Computed values

the gas-phase dissociation TiMe2⁻ → TiMe⁻ + CH3
functional: ωB97M-V//ωB97X-D3(BJ)
remark: not checked against measurements; spin-contaminated
energy change on dissociation at 0 K: 2.49 eV

amorphous In-Ga-O with In:Ga = 1:5, In atom (bonded to 5 O; 3.37 Å from the defect) at an O vacancy holding one H (charge -1; as H on metal; the missing O was bonded to 3 Ga; nearest metals Ga at 2.1 Å, Ga at 2.2 Å, Ga at 2.3 Å, Ga at 3.1 Å and Ga at 3.7 Å)
functional: r²SCAN
remark: not checked against measurements; a learned potential made the glass; metals trap two of the electrons, and in HSE06 such forms are almost never as stable as charge +1; includes a lasting rearrangement of the glass; without the cell's charged background, about 0.2 eV higher per unit of positive charge; with the core hole its sign may differ
initial-state In 1s core-level shift (CLS) from the mean In binding energy in the defect-free film: 0.48 eV
initial-state In 1s core-level binding energy shift relative to the same atom in the defect-free structure: 0.24 eV

fcc Cu(001) / Al-terminated CsCl-type NiAl(001) junction, bottom-up sequence, lattice matching 5:4 (surface cells), largest strain 0.7%, in-plane rotation of close-packed rows 27° per successive crystal
functional: r²SCAN
remark: an idealized interface
interface plane spacing, Cu (lower) / NiAl (upper): 2.06 Å
shortest Cu-Al distance between the lower Cu and the upper NiAl: 2.40 Å
shortest Cu-Ni distance between the lower Cu and the upper NiAl: 3.21 Å

OH-terminated α-cristobalite SiO2(101) bearing 4.9 single Si–OH groups per square nanometer, N atom (in C10H29N4Ta; bonded to H, 2 C and Ta; donating an H bond to O; one of 2 alike) of reacted Ta(NtBu)(NMe2)3 (turned into C10H29N4Ta (with H2 from the slab, on O)), at a coverage of 0.61/nm²
functional: r²SCAN+rVV10
remark: other products may be lower
bond distance R(N–H): 1.05 Å
bond distance R(N–C): 1.48 Å
bond distance R(N–Ta): 2.27 Å
r(H···O) as hydrogen-bond donor: 1.80 Å
height along the surface normal, measured from the adsorbate-free slab's topmost heavy atom: 1.5 Å

bare Si(100), with buckled dimers (p(2×2)), Cl atom (in Cl2Sn; bonded to Sn, and to Si of the surface; one of 2 alike) of reacted SnCl4 (split into Cl2Sn (on Si) and 2 × Cl (on Si)), coverage 0.85 per nm²
functional: HSE06 ΔSCF on r²SCAN+rVV10 geometries
remark: its lab check passed, but had no case like this; other products may be lower
binding energy Eb of the chlorine 2p3/2 level with respect to the vacuum level of the surface without adsorbates (calibrated to one measured line): 204.20 eV

Ru(0001)/a-HfO2/Ru(0001) stack, at interface 1
functional: PBEsol
remark: one small model of the interface; the same calculation in HSE06 failed its lab check on electron barriers
energy separation of the Fermi level above the oxide valence band maximum: 2.29 eV

hydroxylated α-Al2O3(0001), with 15.3 bridging OH per nm², band of the symmetric C-H stretch of CH3 bonded to O (3 modes per cell) at the reacting site after the step O-H* + Hf(OMe)4 → O-Hf(OMe)3* + MeOH, 1.4 nm² cell
functional: r²SCAN+rVV10
remark: the product may have lower forms
mean bond distance of the stretching bonds: 1.101 Å
interatomic force constant along the bond axis, from the Cartesian Hessian: 27.5 eV/Å²

the gas-phase dissociative electron attachment e⁻ + Zr(iPr)Cl3 → Zr(iPr)Cl2⁻ (rearranged) + Cl
functional: ωB97M-V//ωB97X-D3(BJ)
remark: not checked against measurements; a ground state's spin is unsure; spin-contaminated
thermodynamic energy threshold E_thr at 0 K: 4.13 eV